## BaBi2Pb (P4/mmm)
PBEsol results
bulk modulus: 43 GPa

## Co2 Cu1 Fe1 Ni4 (#25)
MACE-MPA-0 (machine-learned potential) results
remark: without LO-TO splitting
highest zone-center phonon: 259 cm-1

## ordered AlAs0.4Sb0.6 (#119), +0.5% biaxial strain in the (001) plane
PBE+D3(BJ) results
energy relative to the unstrained cell: 0.379 meV/atom
mean in-plane stress, positive in tension: 0.454 GPa

## magnesia (MgO) (#225), at 6 GPa
TPSS results
electron effective mass: 0.37 m_e

## NiPtAgAl (F-43m)
PBEsol results
formation energy: -0.33 eV/atom

## Ru1 Si1 W1 (#189)
PBEsol results
formation energy: -0.27 eV/atom

## cobalt(II) chloride (CoCl2), two-dimensional crystal, +1.5% uniaxial strain along a shortest lattice vector, other dimensions held
r2SCAN results
lowest optical phonon at the zone centre (negative if imaginary): 156.6 cm⁻¹

## ordered Al0.75In0.25 (#221), +1.5% biaxial strain in the (111) plane
LDA results
remark: doubtful
mean Fermi velocity: 11.93 10⁵ m/s
energy relative to the unstrained cell: 1.625 meV/atom